Computed values

r²SCAN gives a nearest-neighbor Bi_Si–C_i pair in diamond cubic silicon (total spin moment of 0 μB in the +1 charge state and 1 μB in the 0 charge state, with a metastable structure in the 0 charge state) (remark: other motions may carry the capture; such barriers missed their lab check, and real ones can be far lower) a ΔEb for e⁻ capture (Marcus), initial charge state +1 of 0.21 eV.
RPBE on r²SCAN+rVV10 geometries predicts that a short-circuited Ru(0001)/ZrO2(100)/Ru(0001) capacitor with a tetragonal (P42/nmc) film (8 cation planes thick, clamped to the polar phase's lattice, pseudocubic indices, fourfold axis in the plane along the polar phase's long axis, hcp Ru strained to fit the film, abrupt single-domain model) (remark: not checked against measurements; the electrode is strained by up to 5.5%; the film's middle turned polar) has a through-thickness electric field in the film (absolute value) of 1.2 MV/cm.
LAK ΔSCF on r²SCAN geometries gives an In atom (with a share of the trapped electrons; neighbours O at 2.14, 2.18 and 2.33 Å; nearest metal Zn at 2.70 Å; 1.86 Å from the defect) at an O vacancy holding one H (charge -1; as H on metal; the missing O was bonded to 1 In, 1 Ga and 1 Zn; nearest metals Zn at 1.7 Å, In at 1.9 Å, Ga at 2.3 Å, Ga at 2.6 Å and Ga at 3.1 Å) in amorphous InGaZnO4 (remark: not checked against measurements; a learned potential made the glass; it may ionize in a larger cell; metals trap two of the electrons, and in HSE06 such forms are almost never as stable as charge +1; without the cell's charged background, about 0.2 eV higher per unit of positive charge) an In 3d binding energy relative to the average for indium in the defect-free film of -0.80 eV.
r²SCAN predicts that Zn substituting for Sc at the Σ5 (310)[001] symmetric tilt grain boundary in L12 Al3Sc (0.95 solute atoms per nm²) has a d_min(Zn-Al) of 2.79 Å, a d_min(Zn-Sc) of 2.88 Å and a solute-induced expansion normal to the boundary (relative to the clean boundary) of -0.03 Å.
r²SCAN gives an O atom (bonded to 1 In and 3 Zn; 3.78 Å from the defect) at an O vacancy holding one H (charge +1; as H on metal; the missing O was bonded to 2 In and 2 Zn; nearest metals Zn at 1.7 Å, In at 2.0 Å, In at 2.6 Å, Zn at 2.8 Å and Zn at 3.0 Å) in a-InGaZnO (In:Ga:Zn = 5:1:6) (remark: such values missed their lab check; a learned potential made the glass) a ¹⁷O quadrupolar coupling constant C_Q of -1.46 MHz and an EFG tensor asymmetry of 0.39.
DD-PBE0 on HSE06 geometries gives a nearest-neighbor N_O–H_i pair in theta-aluminum oxide [#12] (charge +1, spin 1/2, on the O site with 3 Al at a mean 1.79 Å, about C1 symmetry, nucleus: O with 3 Al at 1.75 to 1.87 Å, 2.9 Å from the atom with the most spin) (remark: this charge is never the stable one) an isotropic ¹⁷O HFCC of -4.21 MHz, a ¹⁷O anisotropic hfi parameter (A∥ − a)/2 of -3.55 MHz, a ¹⁷O quadrupole coupling constant of 3.72 MHz and a Voronoi spin population of the atom of 0.020 electrons.
harmonic transition-state theory on RPBE//rev-vdW-DF2 predicts that the dissociation of AlH(CH3)2* into AlH(CH3)* and CH3* on the Al-terminated RuAl(100) slab precovered by PF3 at 1.9 per nm² (in-plane cell area 1.07 nm²) (remark: it may split as it lands) has a log10 of the rate constant of the forward reaction in s⁻¹ at 200 °C of 5.1, a log10 of the rate constant of the forward reaction in s⁻¹ at 300 °C of 6.6 and a log10 of the rate constant of the forward reaction in s⁻¹ at 400 °C of 7.6.
ωB97M-V/C-PCM//B3LYP-D4 predicts that the H3PO4-aided B-O hydrolysis step in the aqueous etching of borosilicate glass (cluster model B(OH)F-OSi(OH)3) (explicit solvation by 3 further H2O, 1 mol dm⁻³ etchant, by an associative mechanism) (remark: this method missed its lab check; the change with temperature is unreliable; rough, as its top isn't a saddle) has a base-10 logarithm of the per-bond Eyring rate in s⁻¹ at 80 °C and an etchant concentration of 1 mol L⁻¹ of 4.1 and a base-10 logarithm of the per-bond Eyring rate in s⁻¹ at 160 °C and an etchant concentration of 1 mol L⁻¹ of 3.5.
LAK ΔSCF on r²SCAN geometries predicts that an In atom (with a share of the trapped electrons; neighbours O at 2.07, 2.15 and 2.34 Å; H at 2.00 Å; nearest metal In at 2.92 Å; 1.66 Å from the defect) at an O vacancy with one H 2.1 Å away (charge -1; as H on metal; the missing O was bonded to 3 In and 1 Zn; the metals nearest to the vacant site are In at 1.6 Å, In at 1.8 Å, Zn at 2.4 Å, In at 2.8 Å and In at 3.5 Å) in amorphous In-Ga-Zn oxide (In:Ga:Zn = 10:1:1) (remark: not checked against measurements; a learned potential made the glass; it may ionize in a larger cell; metals trap two of the electrons, and in HSE06 such forms are almost never as stable as charge +1; without the cell's charged background, about 0.2 eV higher per unit of positive charge) has an In 3d binding energy relative to the average for indium in the defect-free film of -0.50 eV.
PBEsol on r²SCAN geometries gives silicon hopping between interstitial positions in molybdenum phosphide (MoP) [#187] (remark: not checked against measurements) an activation energy for migration in the [001] direction of 0.94 eV, an Em (3D) of 1.16 eV and a formation energy of the highest transition state for Si migration, referenced to bulk Si of 5.59 eV.
optB88-vdW//rev-vdW-DF2 predicts that the reaction SiH2Cl2* → SiHCl2* + H* on Si-terminated tetragonal WSi2(112) precovered with 18.5 W per nm² (1.24 nm² cell) (remark: the same calculation in rev-vdW-DF2 missed its lab check on clean surfaces' barriers; the layer is metastable; only an estimate, as no saddle converged; a reactant or product has no intact minimum; further bonds break past the saddle) has a transition-state energy referenced to the vapour-phase reactant of -3.64 eV.
HISS gives a V_Cd center in zinc-blende cadmium telluride [#216] (spin magnetic moments of 1 and 0 μB in charge states -1 and -2, respectively) (remark: one charge is never the lowest (negative U); such values missed their lab check) a classical (Franck-Condon) emission energy for radiative electron capture at charge -1 of 0.85 eV and a vertical photoionization energy for hole emission from charge state -1 of 1.00 eV.
r²SCAN predicts that an O atom (bonded to 3 In and 1 Ga; 2.96 Å from the defect) at an O vacancy (charge 0; the missing O was bonded to 4 In; nearest metals In at 1.8 Å, In at 1.9 Å, In at 2.3 Å, In at 2.8 Å and Zn at 3.8 Å) in a-InGaZnO (In:Ga:Zn = 3:1:1) (remark: such values missed their lab check; a learned potential made the glass; the structure isn't a minimum in HSE06; includes a lasting rearrangement of the glass; the sign means little, as η is near 1) has a ¹⁷O quadrupolar coupling constant C_Q of -3.03 MHz and an EFG tensor asymmetry of 0.96.
harmonic transition-state theory on optB88-vdW//rev-vdW-DF2 gives the reaction SiHCl3* → SiCl3* + H* on Si-terminated tetragonal MoSi2(112) precovered with 2.4 (CH3)3CN per nm² (in-plane cell area 1.65 nm²) (remark: the same calculation in rev-vdW-DF2 missed its lab check on clean surfaces' barriers; the barrier may be too low, as DFT didn't follow the whole path; may be too fast, as any rise to the separated fragments isn't counted) a log10 of the rate constant of the forward reaction in s⁻¹ at 200 °C of 7.6, a log10 of the rate constant of the forward reaction in s⁻¹ at 300 °C of 8.5, a log10 of the rate constant of the forward reaction in s⁻¹ at 400 °C of 9.2 and a log10 γ (reaction probability per gas-phase collision with the surface, no blocking by the layer, 300 °C) of -3.3.
r²SCAN gives a Nb_Al center in zinc-blende aluminium phosphide [#216] (remark: the spin is unsure) a number of unpaired electrons per defect of charge +2 of 0.0, a number of unpaired electrons per defect of charge +1 of 1, a number of unpaired electrons per defect of charge 0 of 2, a μ_Nb in the PAW sphere at defect charge state q = +1 of 0.70 μB and a μ_Nb in the PAW sphere at defect charge state q = 0 of 1.30 μB.
r²SCAN-D4//ωB97X-D3(BJ) predicts that the reactant complex of the gas-phase protolysis Nb((CH3)3CN)(N(CH3)2)3 + H2O2 → Nb((CH3)3CN)(N(CH3)2)2(OOH) + HN(CH3)2 (singlet spin state) (remark: not checked against measurements) has an enthalpy at 298 K with respect to the infinitely separated reactants of -39.1 kJ/mol.